First-principles data

RPBE//rev-vdW-DF2 run on reaction Ir(cod)* → Ir* + cod* on Ir(211), cod: 1,5-cyclooctadiene (remark: only an estimate, as no saddle converged) finished: reaction barrier measured from the adsorbed reactant = 1.30 eV
r2SCAN+rVV10//rev-vdW-DF2 run on CFC(O)O* dissociation to CC(O)O* + F* at the (0001) surface of ruthenium (remark: the same calculation in rev-vdW-DF2 missed its lab check) finished: reaction barrier measured from the adsorbed reactant = 0.35 eV
optB88-vdW//rev-vdW-DF2 run on loss of one I from SiI₃OC(CH₃)(CHC(CH₃)(O))* to form SiI₂OC(CH₃)(CHC(CH₃)(O))* and I* on mixed Ni/Si-terminated NiSi(111) (remark: the same calculation in rev-vdW-DF2 missed its lab check; a lower, chelated state may have been missed; the barrier may be too low, as DFT didn't follow the whole path) finished: reaction barrier measured from the adsorbed reactant = 0.11 eV
RPBE//rev-vdW-DF2 run on the reaction cyclo[CH2CH2CHCHCH2CHCHCH]* → cyclo[CH2CHCHCHCH2CHCHCH]* + H* on Rh(111) finished: reaction barrier measured from the adsorbed reactant = 0.55 eV
rev-vdW-DF2 run on SiClI₂(ads) → SiClI(ads) + I(ads) on hexagonal MoSi₂(101̄1) (Si termination) (remark: this method missed its lab check; the surface itself rearranges) finished: reaction barrier measured from the adsorbed reactant = 0.08 eV
r2SCAN+rVV10//rev-vdW-DF2 run on the reaction Al(CH3)* → Al* + CH3* on Al-terminated γ-TiAl(110) (remark: the same calculation in rev-vdW-DF2 missed its lab check; the energy of spin polarization is rev-vdW-DF2's; the slab's lower magnetic state isn't used) finished: reaction barrier measured from the adsorbed reactant = 1.40 eV
r2SCAN+rVV10//rev-vdW-DF2 run on reaction MoCp2Cl* → MoCpCl* + (Cp)* on Mo(110) (remark: the same calculation in rev-vdW-DF2 missed its lab check; further bonds break past the saddle) finished: reaction barrier measured from the adsorbed reactant = 0.53 eV
rev-vdW-DF2 run on the reaction AlH3(N(CH3)3)* → AlH2(N(CH3)3)* + H* on Al-terminated RuAl(100) (remark: this method missed its lab check) finished: reaction barrier measured from the adsorbed reactant = 0.88 eV, transition-state energy relative to the gas-phase reactant = -1.23 eV
optB88-vdW//rev-vdW-DF2 run on the reaction SiCl3F* → SiCl3* + F* on Si-terminated IrSi(011) (axes b < a < c) (remark: the same calculation in rev-vdW-DF2 missed its lab check; the path may rise further; only an estimate, as no saddle converged; further bonds break past the saddle) finished: reaction barrier measured from the adsorbed reactant = 0.90 eV, transition-state energy relative to the gas-phase reactant = 0.37 eV
optB88-vdW//rev-vdW-DF2 run on reaction Si2* → 2 Si* on Si-terminated C54-TiSi2(111) (remark: the same calculation in rev-vdW-DF2 missed its lab check; the saddle has no imaginary mode on a rigid slab; the surface itself rearranges) finished: reaction barrier measured from the adsorbed reactant = 0.59 eV
optB88-vdW//rev-vdW-DF2 run on the reaction SiH3OC(CH3)(CHC(CH3)(O))* → acac* + SiH3* on Si-terminated NiSi2(111), acac: acetylacetonate (remark: the same calculation in rev-vdW-DF2 missed its lab check; a lower, chelated state may have been missed) finished: reaction barrier measured from the adsorbed reactant = 0.95 eV
RPBE//rev-vdW-DF2 run on CH₂NCH₂* → CH₂NCH* + H* on the Mo/N-terminated β-Mo₂N(001) surface (remark: the program warned about an electronic state) finished: reaction barrier measured from the adsorbed reactant = 0.47 eV
rev-vdW-DF2 run on elementary step COH* → OH* + C* on CoSi₂(111) with Si termination (remark: this method missed its lab check) finished: reaction barrier measured from the adsorbed reactant = 0.96 eV
RPBE//rev-vdW-DF2 run on loss of one H atom from adsorbed CH₂CH to the surface, forming CH₂C* and H*, on Al-terminated CuAl₂(001) (θ phase) finished: reaction barrier measured from the adsorbed reactant = 1.26 eV
rev-vdW-DF2 run on the reaction CHCC* → CH* + C2* on Cu(111) (remark: this method missed its lab check) finished: reaction barrier measured from the adsorbed reactant = 1.77 eV
RPBE//rev-vdW-DF2 run on elementary step *SiI₃OC(CH₃)(CHC(CH₃)(O)) → *acac + *SiI₃ over Si-terminated RhSi(011) (MnP-type cell with b < a < c), acac: acetylacetonate (remark: a lower, chelated state may have been missed; only an estimate, as no saddle converged; a reactant or product has no intact minimum; further bonds break past the saddle) finished: reaction barrier measured from the adsorbed reactant = 0.43 eV
RPBE//rev-vdW-DF2 run on surface decomposition of SiFCH₃* to SiCH₃* + F* on the Si termination of NbSi₂(101̄2) (remark: the surface itself rearranges) finished: reaction barrier measured from the adsorbed reactant = 0.49 eV
rev-vdW-DF2 run on dissociation of cyclo[CH₂CH₂CH₂CH₂CH]* into cyclo[CH₂CH₂CH₂CHCH]* and H* on Sc/Si-terminated ScSi(010) (c < a < b setting) (remark: this method missed its lab check; the program warned about an electronic state) finished: reaction barrier measured from the adsorbed reactant = 0.73 eV
rev-vdW-DF2 run on the reaction CH3NH* → CH3* + NH* on W(110) (remark: this method missed its lab check) finished: reaction barrier measured from the adsorbed reactant = 1.27 eV